Computed values

Calculations on the Zn-decorated Σ9 (221)[1-10] symmetric tilt grain boundary in bcc Mo (taking the place of molybdenum atoms, 1.12 solute atoms per square nanometre) with PBEsol + Landauer transport (remark: the same calculation in r2SCAN missed its lab check on pure metals' clean boundaries; may not be converged) yield a RA_doped − RA_clean of -0.020 fΩ m², an areal resistance of 0.825 fΩ m², an average electron reflection coefficient of 50.5 % and a specific Landauer conductance (per unit area) of 0.6123 ×10¹⁵ S/m².
With r2SCAN + Landauer transport, we obtain for Ru substituting for Al at the asymmetric 52.2° grain boundary (3 -4 0)/(2 -11 10) (Σ75) in CsCl-type RuAl (lowest arrangement found, 1.5 antisite atoms per nm²) (remark: this method missed its lab check on pure metals' clean boundaries; includes any change in the boundary's own structure; without spin, though a magnetic state lies lower) a RA_doped − RA_clean of 0.027 fΩ m².
Calculations on Si at the (20-21)[1-210] symmetric tilt grain boundary in hcp Ru (substituting for Ru, 1.39 solute atoms per nm²) with LAK + Landauer transport (remark: the same calculation in r2SCAN missed its lab check on pure metals' clean boundaries; may not be converged) yield a RA_doped − RA_clean of 0.060 fΩ m², an areal resistance of 0.526 fΩ m², an average electron reflection coefficient of 44.2 % and a specific Landauer conductance (per unit area) of 0.8402 ×10¹⁵ S/m².
Calculations on the Al-decorated Σ3(111)/[1-10] coherent twin GB in fcc-Rh (taking the place of rhodium atoms, 5.33 solute atoms per square nanometre) with PBEsol + Landauer transport (remark: the same calculation in r2SCAN missed its lab check on pure metals' clean boundaries; may not be converged) yield a RA_doped − RA_clean of 0.33 fΩ m², an areal resistance of 0.408 fΩ m², an average electron reflection coefficient of 47.3 % and a specific Landauer conductance (per unit area) of 1.161 ×10¹⁵ S/m².
Calculations on interstitial H at the Σ3 (112)[1-10] symmetric tilt grain boundary in L12 Al3Sc (boundary loaded with 0.61 solute atoms per nm²) with LAK + Landauer transport (remark: the same calculation in r2SCAN missed its lab check on pure metals' clean boundaries; may not be converged) yield a RA_doped − RA_clean of 0.020 fΩ m², an areal resistance of 1.80 fΩ m², an average electron reflection coefficient of 50.2 % and a specific Landauer conductance (per unit area) of 0.2792 ×10¹⁵ S/m².
Calculations on Cu at the Σ3 (112) symmetric tilt boundary with a [1-10] tilt axis in fcc iridium (taking the place of iridium atoms, 5.52 solute atoms per square nanometre) with LAK + Landauer transport (remark: the same calculation in r2SCAN missed its lab check on pure metals' clean boundaries; may not be converged) yield a RA_doped − RA_clean of 0.272 fΩ m², an areal resistance of 0.876 fΩ m², an average electron reflection coefficient of 63.3 % and a specific Landauer conductance (per unit area) of 0.7224 ×10¹⁵ S/m².
Calculations on interstitial F solute at the asymmetric 52.2° Σ75 (3 -4 0)/(2 -11 10) boundary in fcc Cu (site ranked 9 of 62 by stability with a machine-learned interatomic potential (1 = most stable), 1.04 solute atoms/nm²) with r2SCAN + Landauer transport (remark: this method missed its lab check on pure metals' clean boundaries) yield a RA_doped − RA_clean of 0.091 fΩ m², an areal resistance of 0.286 fΩ m², an average electron reflection coefficient of 25.1 % and a specific Landauer conductance (per unit area) of 0.8752 ×10¹⁵ S/m².
Calculations on P_Cu substitution at the (101)[010] STGB in θ-CuAl2 (boundary loaded with 1.08 solute atoms per nm²) with r2SCAN + Landauer transport (remark: this method missed its lab check on pure metals' clean boundaries; a lower structure of the clean boundary exists; the solute hardly binds there; the solute's site lies off the boundary plane; may not be converged) yield a RA_doped − RA_clean of 0.146 fΩ m², an areal resistance of 0.814 fΩ m², an average electron reflection coefficient of 44.3 % and a specific Landauer conductance (per unit area) of 0.5442 ×10¹⁵ S/m².
With LAK + Landauer transport, we obtain for silicon incorporated on the nickel sublattice at the Σ5 (210) symmetric tilt grain boundary about [001] in CsCl-type NiAl (boundary loaded with 2.73 solute atoms per nm²) (remark: the same calculation in r2SCAN missed its lab check on pure metals' clean boundaries; may not be converged) a RA_doped − RA_clean of 0.216 fΩ m², an areal resistance of 1.07 fΩ m², an average electron reflection coefficient of 51.9 % and a specific Landauer conductance (per unit area) of 0.4869 ×10¹⁵ S/m².
Calculations on Si substituting for Ti at the asymmetric 82° grain boundary (-1 3 -2)/(-1 0 1) in C54 TiSi2 (lowest arrangement found, 9.93 antisite atoms per nm², with a the shortest axis and c the longest) with r2SCAN + Landauer transport (remark: this method missed its lab check on pure metals' clean boundaries; includes any change in the boundary's own structure; a lower structure may exist) yield a RA_doped − RA_clean of 1.39 fΩ m².
With LAK + Landauer transport, we obtain for Cu substituting for Ni at the (110) twin boundary in MnP-type NiSi (1.47 solute atoms per nm²) (remark: the same calculation in r2SCAN missed its lab check on pure metals' clean boundaries; may not be converged) a RA_doped − RA_clean of -0.040 fΩ m², an areal resistance of 1.15 fΩ m², an average electron reflection coefficient of 40.7 % and a specific Landauer conductance (per unit area) of 0.3551 ×10¹⁵ S/m².
Calculations on O at the Σ3 (111)[1-10] symmetric tilt grain boundary in bcc W (interstitial, 1.44 solute atoms per nm²) with PBEsol + Landauer transport (remark: the same calculation in r2SCAN missed its lab check on pure metals' clean boundaries; may not be converged) yield a RA_doped − RA_clean of -0.13 fΩ m², an areal resistance of 1.28 fΩ m², an average electron reflection coefficient of 54.3 % and a specific Landauer conductance (per unit area) of 0.4247 ×10¹⁵ S/m².